Simulation summary

r2SCAN+rVV10 gives C$_{11}$H$_{11}$Br$_{2}$N$_{2}$Sb [P2$_{1}$/m] a bulk modulus of 12 GPa.

r2SCAN gives Ag$_{8}$Se$_{6}$S [Pm-3] a r2SCAN gap without the coupling of 0.23 eV.

r2SCAN gives intermetallic LaFe$_{4}$Al$_{8}$ [I4/mmm] a nearest neighbours (Fe–Fe) of 2.51 Å, a nearest neighbours (Fe–Al) of 2.56 Å and a nearest neighbours (La–Al) of 3.09 Å.

r2SCAN+rVV10 predicts that CaLa2O2 [I4/mmm] has a nearest neighbours (La–O) of 2.38 Å and a nearest neighbours (Ca–Ca) of 4.15 Å.